DFT results

monoclinic SnTiS4 (C2/m, No. 12); PBE+D3(BJ); N(E) within ~0.4 eV of EF: 0.210 states/eV per atom
Sn2Pb3Ge5 (R3m), Bi substituting for Sn (site 1 of 2), 12.5% Bi; DFT (LDA); N(E) within ~0.4 eV of EF: 0.122 states/eV per atom
trigonal AlZrN2 (P-3m1, No. 164), C substitutional on N (C(N)), 25% C; DFT-PBEsol; N(E) within ~0.4 eV of EF: 0.216 states/eV per atom
monoclinic AuPt3La2Si4 (C2, No. 5); r2SCAN+D3(BJ); N(E) within ~0.4 eV of EF: 0.371 states/eV per atom
orthorhombic ordered Hf0.25Ti0.75Si2 (C222, No. 21), Ge substitutional on Si (Ge(Si)) (next to 5 Si and 5 Ti), 1 in 24; DFT (r2SCAN); N(E) within ~0.4 eV of EF: 0.340 states/eV per atom
rhombohedral MoB2; LAK; N(E) within ~0.4 eV of EF: 0.278 states/eV per atom
orthorhombic NbHf2CN2 (Pmm2, No. 25); revPBE; N(E) within ~0.4 eV of EF: 0.291 states/eV per atom
rhombohedral VNbTaHfC4 (R3m, No. 160); DFT-PBEsol; N(E) within ~0.4 eV of EF: 0.370 states/eV per atom
TaSiC2 (P3m1), P substituting for C (site 3 of 6), 1 in 18; DFT-PBE; N(E) within ~0.4 eV of EF: 0.326 states/eV per atom
CrB-type ZrSi, neutral O in an interstitial position (O(i)), 24-atom cell; DFT-PBE; N(E) within ~0.4 eV of EF: 0.362 states/eV per atom
Ti3CN2 (P-3m1), neutral N vacancy, 24-atom cell; DFT (r2SCAN); N(E) within ~0.4 eV of EF: 0.358 states/eV per atom
TiTaSiGe (Pmm2), neutral Si vacancy (8-fold site), 32-atom cell; DFT-PBEsol; N(E) within ~0.4 eV of EF: 0.581 states/eV per atom
rhombohedral Mg3Ca2Si (R-3m, No. 166); DFT (r2SCAN); N(E) within ~0.4 eV of EF: 0.573 states/eV per atom
orthorhombic W3GeSi5 (Fmm2, No. 42), Al substitutional on Si (Al(Si)) (next to 3 Ge, 2 Si and 5 W), 1 in 15; DFT-PBEsol; N(E) within ~0.4 eV of EF: 0.179 states/eV per atom
monoclinic ordered Zr0.5Ti0.5Cu (Cm, No. 8), Ag substitutional on Cu (Ag(Cu)) (site 1 of 3), 1 in 12; DFT-PBEsol; N(E) within ~0.4 eV of EF: 1.077 states/eV per atom
Ti5CN4 (R-3m), neutral N vacancy (site 2 of 2), 40-atom cell; DFT-PBEsol; N(E) within ~0.4 eV of EF: 0.376 states/eV per atom